{"compound": "AlBN₂", "space_group": "P3m1, no. 156", "system": "neutral vacant N site (next to 1 B), periodic cell with 36 atoms", "method": "DFT-LDA", "total spin magnetic moment of the cell [Bohr magnetons]": 1, "largest local spin magnetic moment μ_spin [Bohr magnetons]": 0.231}